| Compound | Symmetry | Method | Near-Fermi-level density of states (DOS, window half-width ≈ 0.2 eV) [states/eV per atom] |
|---|---|---|---|
| Cd2La2Sb2N | I4/mmm | r2SCAN+D3(BJ) | 0.364 |